DFT results

Task: estimate the r²SCAN+rVV10 result for interstitial C in BiSbTe3 [P2/m] (an ordered alloy) (remark: a lower state may be missing; the spin is unsure).
Answer: unpaired electrons (charge +3) 1, unpaired electrons (charge +2) 0.0 and unpaired electrons (charge -2) 0.0

Q: What does HISS give for an As-for-Ge substitution in argutite (germanium(IV) oxide) (total magnetic moment 1 μB for q = 0 and 0 μB for q = -1) (remark: one charge is never the lowest (negative U); such barriers missed their lab check, and real ones can be far lower)?
A: The classical capture barrier from the configuration-coordinate curves (electron capture at charge 0) is 0.02 eV, the Marcus capture barrier (electron capture at charge 0) is 0.02 eV, the classical capture barrier from the configuration-coordinate curves (hole capture at charge -1) is 1.77 eV and the Marcus capture barrier (hole capture at charge -1) is 1.42 eV.

Task: estimate the DFT-r2SCAN result for the Ge-Sc pair (Ge_Zr–Sc_Zr) in monoclinic zirconium(IV) oxide (q = -1).
Answer: Bader charge of O (mean over 2 atoms 3.0 Å from the defect's centre) -1.35 e, Bader charge of Zr (one atom 3.0 Å from the defect's centre) 2.66 e, Bader charge of O (one atom 3.3 Å from the defect's centre) -1.30 e, Bader charge of O (one atom 3.7 Å from the defect's centre) -1.34 e, Bader charge of O (one atom 3.8 Å from the defect's centre) -1.30 e and Bader charge of O (one atom 3.9 Å from the defect's centre) -1.30 e

Q: What does r²SCAN on HSE06 geometries give for the Al-Mn pair (Al_Ga–Mn_Ga) in gallium mononitride (GaN) (charge 0, spin 2, about Cs symmetry, nucleus: Al with 4 N at 1.87 to 1.90 Å, part of the defect, 3.2 Å from the atom with the most spin)?
A: The quadrupole coupling eQVzz/h of ²⁷Al is 0.53 MHz and the net spin on the atom (in its Voronoi cell) is 0.009 electrons.

Q: What does optB88-vdW//rev-vdW-DF2 give for the elementary step CCCH2CH2C(O)O* + * → CCCH2CH2CO* + O* on Ir(100) (remark: not checked against measurements)?
A: The reaction energy (each species adsorbed separately) is -0.18 eV.

Task: estimate the DFT-r2SCAN result for an O atom (neighbours In at 2.13 Å (which has 5 O), In at 2.13 Å (6 O), In at 2.17 Å (4 O), Zn at 2.21 Å (5 O); 2.9 Å from the defect) at an O vacancy with one H 2.3 Å away (charge 0; as H on metal; the missing O was bonded to 3 In; the metals nearest to the vacant site are In at 1.9 Å, In at 2.1 Å, In at 2.2 Å, In at 2.9 Å and In at 3.3 Å) in a-InZnO (In:Zn = 5:1) (remark: not checked against measurements; a learned potential made the glass; it may ionize in a larger cell; this form is never the stable one in HSE06).
Answer: isotropic ¹⁷O hyperfine coupling -41.6 MHz, principal ¹⁷O hyperfine value (smallest in size) -32.8 MHz, principal ¹⁷O hyperfine value (middle in size) -33.3 MHz and principal ¹⁷O hyperfine value (largest in size) -58.8 MHz

Q: What does DFT-HSE06 give for the O-Zr pair (O_N–Zr_Al) in aluminium nitride (AlN) (charge -1, spin 1/2, about Cs symmetry, nucleus: Al with 4 N at 1.87 to 1.89 Å, 2.95 Å from the atom with the most spin, mean of 2 alike)?
A: The net spin on the atom (in its Voronoi cell) is 0.030 electrons, the net s spin on the atom (in its PAW sphere) is 0.001 electrons, the net p spin on the atom (in its PAW sphere) is 0.001 electrons and the net d spin on the atom (in its PAW sphere) is 0.006 electrons.

Q: What does r²SCAN on HSE06 geometries give for In on Hf's site next to In on Hf's site in monoclinic HfO2 [P21/c] (charge -1, spin 1/2, about C1 symmetry, nucleus: O with 3 Hf at 2.04 to 2.15 Å, 2.74 Å from the atom with the most spin) (remark: this charge is never the stable one)?
A: The quadrupole coupling eQVzz/h of ¹⁷O is -1.32 MHz and the net spin on the atom (in its Voronoi cell) is 0.067 electrons.